DFT results

| formula | space group | functional | remark | net magnetization [Bohr magnetons per atom] |
|---|---|---|---|---|
| LaNiF₇ (lanthanum nickel fluoride) | P2₁ | r²SCAN+U | - | 0.00 |
| LiZnTa₄O₁₂ (lithium zinc tantalum oxide) | Cmmm | r2SCAN | - | 0.00 |
| LiCrGe₂O₆ | Cm | r²SCAN+U | - | 0.00 |
| Si₂ON₂ (disilicon dinitride oxide) | Cmc2₁ | r2SCAN | - | 0.00 |
| Ca₄Cu₃Si₃ (calcium copper silicide) | P2₁/m | r2SCAN | - | 0.00 |
| Ba₄BiAs (barium bismuth arsenide) | P4/nmm | PBE | - | 0.00 |
| Ge₈Sb₂Te₁₁ | P-3m1 | r²SCAN+rVV10 | - | 0.00 |
| RbNa2BO3 | Pmmn | r2SCAN | - | 0.00 |
| Ba5Ni3Ti2O15 | P-3m1 | r²SCAN+U | - | 0.00 |
| intermetallic KHf₃Pd₅ | P4/nmm | r²SCAN+rVV10 | - | 0.00 |
| intermetallic MgRhAu | P4/nmm | r2SCAN | the magnetic order is undecided | 0.00 |
| K₅Ru₄Zn₂As₆ (potassium ruthenium zinc arsenide) | I4/mmm | r²SCAN+rVV10 | - | 0.00 |